Simulation summary

According to ωB97M-V/SMD//B3LYP-D4, the intermediate in the aqueous cleavage of the Si-Si bond of SiF3-Si(OH)3 (a cluster model of silicon) by water (3 further explicit waters, in pure water, associative path; at this point: adduct) has a Si-Si WBO (bond to leaving group) of 0.80, an IAO-derived charge of the silicon center of 1.55 e, an IAO charge on the leaving Si of 1.44 e and a Si-O Wiberg bond order (new bond) of 0.65.

At the ωB97M-V/SMD//B3LYP-D4 level, the first intermediate in the aqueous cleavage of the Si-Si bond of Si(OH)F-Si on an edge of a ten-atom cage cut from silicon and capped with H, as on a (100) face (a cluster model of silicon) by OH⁻ with N(CH3)4⁺ (3 further explicit waters, etchant at 1 mol/L, its parts already together, associative path; at this point: adduct) shows a Si-Si WBO (bond to leaving group) of 0.88, an IAO-derived charge of the silicon center of 1.18 e and an IAO charge on the leaving Si of -0.03 e.

At the ωB97M-V/SMD//B3LYP-D4 level, the first intermediate in the aqueous oxidation of the Si-Si bond of Si(OH)3-Si(GeH3)3 (a cluster model of SiGe) by peracetic acid (3 further explicit waters, etchant at 1 mol/L, multistep oxidation; at this point: adduct) shows a Si-Si WBO (bond to leaving group) of 0.78, an IAO-derived charge of the silicon center of 1.57 e and an IAO charge on the leaving Si of -0.13 e.

At the ωB97M-V/SMD//B3LYP-D4 level, the first transition state in the aqueous oxidation of the Si-Si bond of SiF2-Si on an edge of a ten-atom cage cut from silicon and capped with H, as on a (100) face (a cluster model of silicon) by H2O2 with F⁻ (3 further explicit waters, etchant at 1 mol/L, its parts already together, multistep oxidation; at this point: Si-F forms) shows a Si-Si WBO (bond to leaving group) of 0.93, an IAO-derived charge of the silicon center of 1.19 e, an IAO charge on the leaving Si of -0.01 e and a forming-bond Si–F Wiberg index of 0.15.

At the ωB97M-V/SMD//B3LYP-D4 level, the second intermediate in the aqueous oxidation of the Si-Si bond of SiH2(NH2)-SiH3 (a cluster model of silicon-rich nitride) by H2O2 (3 further explicit waters, etchant at 1 mol/L, multistep oxidation; at this point: adduct) shows a Si-Si WBO (bond to leaving group) of 0.96, an IAO-derived charge of the silicon center of 0.81 e, an IAO charge on the leaving Si of 0.33 e and a Si-O Wiberg bond order (new bond) of 0.51.

At the ωB97M-V/SMD//B3LYP-D4 level, the intermediate in the aqueous oxidation of the Si-Si bond of SiF3-Si(GeH3)3 (a cluster model of SiGe) by H2O2 (3 further explicit waters, etchant at 1 mol/L, multistep oxidation; at this point: adduct) shows a Si-Si WBO (bond to leaving group) of 0.84, an IAO-derived charge of the silicon center of 1.68 e, an IAO charge on the leaving Si of -0.14 e and a Si-O Wiberg bond order (new bond) of 0.52.

According to ωB97M-V/SMD//B3LYP-D4, the intermediate in the aqueous oxidation of the Si-Si bond of SiH2(OH)-SiH3 (a cluster model of silicon) by H2O2 with HF (3 further explicit waters, etchant at 1 mol/L, its parts already together, multistep oxidation; at this point: adduct) has a Si-Si WBO (bond to leaving group) of 0.97, an IAO-derived charge of the silicon center of 0.81 e and an IAO charge on the leaving Si of 0.34 e.

At the ωB97M-V/SMD//B3LYP-D4 level, the first transition state in the aqueous cleavage of the Si-Si bond of Si(OH)2-Si on an edge of a ten-atom cage cut from silicon and capped with H, as on a (100) face (a cluster model of silicon) by water (helped by H3PO4) (3 further explicit waters, etchant at 1 mol/L, associative path; at this point: Si-O forms) shows a Si-Si WBO (bond to leaving group) of 0.84, an IAO-derived charge of the silicon center of 1.15 e, an IAO charge on the leaving Si of -0.11 e and a forming-bond Si–O Wiberg index of 0.21.